{"compound": "zircon (ZrSiO4)", "system": "Zr vacancy defect, charge -3, spin 1/2, about Cs symmetry, nucleus: Zr with 8 O at 2.10 to 2.31 Å, 4.22 Å from the atom with the most spin", "method": "HSE", "remark": "this charge is never the stable one; the state is in doubt; the isotropic part lacks core polarization", "⁹¹Zr anisotropic hyperfine coupling constant b (A∥ = a + 2b) [MHz]": -0.14}
{"compound": "m-ZrO2", "system": "La on the Zr site, charge +1, spin 1, about C1 symmetry, nucleus: Zr with 7 O at 2.01 to 2.35 Å, 2.13 Å from the atom with the most spin", "method": "HSE", "remark": "a lower, rearranged state exists; the isotropic part lacks core polarization", "⁹¹Zr anisotropic hyperfine coupling constant b (A∥ = a + 2b) [MHz]": -0.63}